Simulation summary

r2SCAN+rVV10 gives Mn5TeCl9 (P21/c) a bulk modulus of 41 GPa.

r²SCAN predicts that Na2NiSiO4 (P2/m) has a bulk modulus of 146 GPa.

r²SCAN gives InV₂Ti (No. 225) a bulk modulus of 111 GPa.

r2SCAN+U predicts that VMnO₃ (No. 9) has a bulk modulus of 173 GPa.

r2SCAN+U predicts that MoPO₄ (No. 74) has a bulk modulus of 103 GPa.

r²SCAN predicts that IrLuBaRbO₆ (No. 216) has a bulk modulus of 148 GPa.

r²SCAN predicts that IrCr₆ScTe₁₂ (No. 162) has a bulk modulus of 48 GPa.

r2SCAN+rVV10 gives Be₄As₂S (No. 156) a bulk modulus of 87 GPa.